DFT results

| Crystal | Symmetry | System | Functional | Result |
|---|---|---|---|---|
| MoS2 | - | sheet | GGA-PBE | calculated smallest valence-to-conduction band gap at the same k-point 1.682 eV |
| Cd$_{2}$MgS$_{3}$ | No. 186 | ε$_{biax}$ = -2% in the (10-10) plane | r²SCAN | unit-cell edge length c 19.64 Å; volumetric mass density 3.972 g/cm3; average nearest-neighbor distance ⟨d$_{NN}$⟩ 2.481 Å; shortest center-to-vertex distance in the S coordination polyhedron 2.430 Å; largest S–ligand distance in the first coordination shell 2.536 Å; out-of-plane strain normal to (10-10) 2.253 % |